Compound & Symmetry & Case & Theory & Remark & Calculated band gap [eV] \\
\hline
SrHf0.625Zr0.375O3 & I4/mcm, #140 & substitutionally disordered alloy & HSE06 & The cell didn't keep the structure that is given, since the atoms of one kind of site moved 0.35 Å together, so its values are those of a distorted form & 5.6 \\